{"compound": "vitreous As2Se3", "system": "reaction As-As + HF → As-F + H-As of one molecule with one As-As bond, at one 2.46 Å bond picked as typical, with the attacked As bonded to 2 Se and 1 As, and the leaving As to 2 Se and 1 As at angles of 88° and 105° to the bond, before the molecule comes", "method": "r2SCAN+rVV10", "remark": "a learned potential made the glass", "q_Bader(attacked As) [e]": 0.35, "Bader effective charge of the departing As atom [e]": 0.36}